Simulation summary

Zr2ReNi [Fm-3m], (111) surface | r2SCAN+rVV10 | E_vac − E_F 3.5 eV
(221) SnLa3 surface [Pm-3m] | GGA-PBE | E_vac − E_F 2.7 eV
(001) Pt2Si surface [Pnma] | r²SCAN | E_vac − E_F 5.0 eV [measured: Pt2Si (I4/mmm): work function 5.6 eV (approximate mid-value of reported values)]
(110) GaTc2W surface [Fm-3m] | r2SCAN+rVV10 | E_vac − E_F 4.8 eV
ZrP [Fm-3m], (100) surface | GGA-PBE | E_vac − E_F 3.8 eV
(001) IrLa2Ge2 surface [C2/m] | r2SCAN+rVV10 | E_vac − E_F 2.5 eV
(211) Mo3BaB3 surface [Pm-3n] | r²SCAN | E_vac − E_F 3.4 eV
(102) PdTh surface [Pnma] | r2SCAN+rVV10 | E_vac − E_F 3.4 eV
Ba2PtAu [Fm-3m], (211) surface | r²SCAN | E_vac − E_F 2.2 eV
CeNi4In [F-43m], (100) surface | r²SCAN | E_vac − E_F 3.1 eV
(110) L12 SnPt3 surface | r²SCAN | E_vac − E_F 4.9 eV
AcAlSi [Imma], (101) surface | r²SCAN | E_vac − E_F 2.3 eV
(0001) Ti3As4Se2S4 surface [P-3m1] | r²SCAN | E_vac − E_F 5.4 eV
Hf3P2 [Pnma], (301) surface | r²SCAN | E_vac − E_F 4.1 eV
(130) Zn2CuTe3 surface [Cmc21] | GGA-PBE | E_vac − E_F 5.2 eV
(101) Mo2N surface [I41/amd] | r²SCAN | E_vac − E_F 3.9 eV [measured: Mo2N (phase not stated): work function 5.33 eV]